[DFT-HSE06] NaSnF₃ in Pnma: calculated band gap = 4.73 eV
[DFT-PBE] Ni₂B₂O in I4/mmm: formation energy = -0.66 eV per atom
[r²SCAN with spin-orbit coupling] Sr₃Sb₂O₃ in P6₃: spin splitting at the valence edge in r2SCAN = 180 meV, spin splitting at the conduction edge in r2SCAN = 92 meV, Rashba coefficient of the conduction edge in r2SCAN = 0.67 eV Å, share of the conduction edge's spins on one axis in r2SCAN = 100 %, overall share of the conduction edge's spins on one axis in r2SCAN = 95 %
[DFT-r2SCAN] MoFeP in Pnma (remark: the magnetic order is undecided): magnetic moment = 0.00 μB per atom